DFT results

compound	symmetry	system	method	remark	change in unrelaxed cleavage energy per H atom with respect to the pristine crystal [eV]	peak cohesive stress in unrelaxed cleavage, approximated by the stress at r2SCAN's peak-stress opening [GPa]	relative shift of the maximum traction from the pure-crystal value, estimated at the opening of maximum traction in r2SCAN [%]
Ir	#225	(111) cleavage with H occupying interstitial sites on the fracture plane, H areal density 7.82 nm⁻², i.e. 1 per 2 in-plane primitive cells, uncharged cell, interlayer spacing 2.22 Å at the cut	RPBE on rescaled r2SCAN geometries	not checked against measurements	-1.23	26.9	-27.9